Within RPBE//rev-vdW-DF2, the reaction CH3CH2I* → CH3CHI* + H* on Ir(111) precovered with 4.8 I per nm² (1.03 nm² cell) (remark: not checked against measurements; an adsorbed state may be short-lived) is found to have a reaction energy (each species adsorbed separately) of 0.65 eV.

the reaction AlHBr₂* → AlHBr* + Br* on Al-terminated D023-ZrAl₃(110) was studied in RPBE//rev-vdW-DF2 (remark: this method puts whole depositions too far uphill), where its reaction energy (each species adsorbed separately) equals 0.04 eV.

Within RPBE//rev-vdW-DF2, the bimolecular surface reaction of RhCl(PF₃)₂ and BH₂ adsorbates to Rh(PF₃)₂ and BH₂Cl adsorbates on the (100) face of rhodium (remark: this method puts whole depositions too far uphill; a bond is so stretched that an adsorbate may be little more than its pieces; a ligand is bound by another atom than usual) is found to have a reaction energy (each species adsorbed separately) of 1.04 eV.

Within rev-vdW-DF2//r²SCAN+rVV10, the etch step (*Si)2SiBr2 → the surface without it + SiBr2(g) (SiBr2 leaving; once the site has reacted with 1 HBr) on Si(111) with a single hydrogen atom chemisorbed on each first-layer silicon atom (1.15 nm² supercell) (remark: r2SCAN+rVV10 missed its lab check on desorption) is found to have a reaction energy (to the separated products) of 2.70 eV and a desorption energy of the gaseous product of 0.61 eV.

the reaction SiH4* → SiH3* + H* on Ni-terminated δ-Ni2Si(100) (axes b < a < c) precovered with 5.7 CO per nm² (1.05 nm² cell) was studied in RPBE//rev-vdW-DF2 (remark: not checked against measurements; the layer rearranges into a higher form than its reference, and a lower one may exist; it may split as it lands), where its reaction energy (each species adsorbed separately) equals 0.12 eV.

scission of surface-bound CNH into surface-bound NH and a carbon adatom on the Al termination of Ni₂Al₃(101̄1) was studied in optB88-vdW//rev-vdW-DF2 (remark: not checked against measurements), where its reaction energy (each species adsorbed separately) equals -1.68 eV.

Within r²SCAN+rVV10, the etch step HBr(g) → Br (on 1 Al) + H (on 1 O), with the surface's O-Al and O-Al parted (HBr splitting its H-Br bond, starting over Al and O) on a-Al₂O₃ with 7.2 F atoms/nm² (1.11 nm² supercell) (remark: not checked against measurements; a surface atom is also pulled from its site; one patch of a glass that a learned potential made; the surface is metastable, as it has a lower form) is found to have a reaction energy (from the separated reactants to the product) of -1.14 eV.

the dissociation of adsorbed CH₃C(CH₂)OH into adsorbed CH₃C(CH)OH and H on the Al/Ru-terminated RuAl(110) surface was studied in RPBE//rev-vdW-DF2 (remark: not checked against measurements), where its reaction energy (each species adsorbed separately) equals -0.37 eV.

Within RPBE//rev-vdW-DF2, the reaction Si2H6* → 2 SiH3* on Si-terminated tetragonal MoSi2(112) precovered with 2.4 (CH3)3CN per nm² (1.65 nm² surface supercell) (remark: not checked against measurements) is found to have a reaction energy (each species adsorbed separately) of 0.22 eV.

the reaction Al(Cp)* → Al* + (Cp)* on Al-terminated NiAl(100) was studied in RPBE//rev-vdW-DF2 (remark: this method puts whole depositions too far uphill; an adsorbate's ring lies on the surface, and has nearly left its metal), where its reaction energy (each species adsorbed separately) equals -1.07 eV.

the dissociation of adsorbed CH₂C(C)NH₂ into adsorbed CHC(C)NH₂ and H on the Co/Si-terminated CoSi₂(110) surface was studied in optB88-vdW//rev-vdW-DF2 (remark: not checked against measurements), where its reaction energy (each species adsorbed separately) equals 0.09 eV.

the reaction cyclo[CH(SiH2)CHCHCHCH]* → cyclo[CH(SiH)CHCHCHCH]* + H* on Si/Ti-terminated C54-TiSi2(131) (axes a < b < c) was studied in optB88-vdW//rev-vdW-DF2 (remark: not checked against measurements; an adsorbate has partly split), where its reaction energy (each species adsorbed separately) equals -0.23 eV.